First-principles data

LaY3Se8 in #8
functional: HSE06
isotropic aggregate V_S: 2.103 km/s
Debye characteristic temperature from elastic data: 232.8 K

BaSrSi8O18 in P312
functional: SevenNet-0 (machine-learned potential)
isotropic aggregate V_S: 4.332 km/s
Debye characteristic temperature from elastic data: 619.2 K

CeCuOSe in #129
functional: PBEsol
isotropic aggregate V_S: 2.297 km/s
Debye characteristic temperature from elastic data: 299.7 K

SrTe3 in #127
functional: PBEsol
isotropic aggregate V_S: 1.887 km/s
Debye characteristic temperature from elastic data: 198.7 K

RaBaSrSe3 in #12
functional: PET-MAD-S 1.6 (machine-learned potential)
isotropic aggregate V_S: 2.100 km/s
Debye characteristic temperature from elastic data: 210.5 K

ScCdGaAl in Pmmm
functional: PBEsol
isotropic aggregate V_S: 3.087 km/s
Debye characteristic temperature from elastic data: 388.6 K

Cd2Zn2Se3Te in C2
functional: PBEsol
isotropic aggregate V_S: 1.893 km/s
Debye characteristic temperature from elastic data: 212.4 K

CsInTe2 in #5
functional: r2SCAN
isotropic aggregate V_S: 0.931 km/s
Debye characteristic temperature from elastic data: 83.02 K

MgScCo2Ni2 in Imm2
functional: PET-OMat-S (machine-learned potential)
isotropic aggregate V_S: 3.184 km/s
Debye characteristic temperature from elastic data: 445.3 K

GaAlS2Se in #8
functional: PBEsol
isotropic aggregate V_S: 2.475 km/s
Debye characteristic temperature from elastic data: 289.4 K

GaAl4Sb5 in I-4m2
functional: PBEsol
isotropic aggregate V_S: 2.562 km/s
Debye characteristic temperature from elastic data: 275.9 K

Pt4Al3Sn5 in #215
functional: PET-OMAD-S (machine-learned potential)
isotropic aggregate V_S: 1.604 km/s
Debye characteristic temperature from elastic data: 198.6 K

Zr4Ti4Si3Ge in I4mm
functional: PET-OMAD-S (machine-learned potential)
isotropic aggregate V_S: 3.191 km/s
Debye characteristic temperature from elastic data: 409.8 K

AgInGeTe3S in #1
functional: PBEsol
isotropic aggregate V_S: 1.545 km/s
Debye characteristic temperature from elastic data: 164.2 K

Cd2Sc3InO8 in #166
functional: PBEsol
isotropic aggregate V_S: 3.080 km/s
Debye characteristic temperature from elastic data: 437.0 K

B2 VRu
functional: PBEsol
isotropic aggregate V_S: 3.048 km/s
Debye characteristic temperature from elastic data: 433.1 K

BaSrMg2SeS3 in Pmm2
functional: PET-OMat-S (machine-learned potential)
isotropic aggregate V_S: 2.585 km/s
Debye characteristic temperature from elastic data: 290.8 K

NaGaSe2O8 in C2/m
functional: PBEsol
isotropic aggregate V_S: 2.629 km/s
Debye characteristic temperature from elastic data: 365.4 K

SrZnPtO4 in #10
functional: PBEsol
isotropic aggregate V_S: 2.574 km/s
Debye characteristic temperature from elastic data: 358.5 K

Rb3TaS2Se2 in #42
functional: PBEsol
isotropic aggregate V_S: 1.264 km/s
Debye characteristic temperature from elastic data: 130.8 K

TiRhNiCu in #47
functional: PBEsol
isotropic aggregate V_S: 3.336 km/s
Debye characteristic temperature from elastic data: 478.7 K

CaAlSiN3 in P21
functional: HSEsol
isotropic aggregate V_S: 5.557 km/s
Debye characteristic temperature from elastic data: 816.0 K

V2Ni2PtPd in #25
functional: SevenNet-0 (machine-learned potential)
isotropic aggregate V_S: 1.989 km/s
Debye characteristic temperature from elastic data: 285.3 K

HfTi3Se8 in #1
functional: PBEsol
isotropic aggregate V_S: 2.196 km/s
Debye characteristic temperature from elastic data: 265.6 K

CdSb2 in #33
functional: PBEsol
isotropic aggregate V_S: 1.672 km/s
Debye characteristic temperature from elastic data: 170.3 K

TiCo2Al2 in #139
functional: PBEsol
isotropic aggregate V_S: 3.703 km/s
Debye characteristic temperature from elastic data: 522.8 K

YSc2AlO6 in #146
functional: MACE-MPA-0 (machine-learned potential)
isotropic aggregate V_S: 4.258 km/s
Debye characteristic temperature from elastic data: 603.5 K

Y6Zn4AlGa in #12
functional: SevenNet-0 (machine-learned potential)
isotropic aggregate V_S: 1.930 km/s
Debye characteristic temperature from elastic data: 227.0 K

Sc3CoNiZn in #139
functional: PET-OMat-S (machine-learned potential)
isotropic aggregate V_S: 2.729 km/s
Debye characteristic temperature from elastic data: 356.4 K

Pt8NiAu in #83
functional: HSE06
remark: doubtful
isotropic aggregate V_S: 1.941 km/s
Debye characteristic temperature from elastic data: 262.5 K

In3SeS in #10
functional: PET-OMAD-S (machine-learned potential)
isotropic aggregate V_S: 1.616 km/s
Debye characteristic temperature from elastic data: 185.4 K

InGaAl2P4 in #38
functional: r2SCAN
isotropic aggregate V_S: 3.693 km/s
Debye characteristic temperature from elastic data: 438.6 K